Computed values

a-In–Ga–Zn–O with cation ratio In:Ga:Zn = 2:1:1, Ga atom (bonded to 5 O; 3.15 Å from the defect) at an O vacancy holding two H (charge +2; as one H on metal and a hydroxyl; the missing O was bonded to 3 In; nearest metals In at 1.9 Å, In at 2.1 Å, In at 2.3 Å, In at 3.1 Å and Ga at 3.3 Å) | r2SCAN (remark: such values missed their lab check; a learned potential made the glass) | quadrupole coupling C_Q of ⁷¹Ga: 17.3 MHz | field-gradient asymmetry η: 0.29